First-principles data

Formula  Space group  Functional  ⟨d$_{NN}$⟩ (Hf site, 9-fold coordination) [Å]
monoclinic Cu$_{2}$HfSTe$_{2}$  C2/m  DFT-r2SCAN  2.865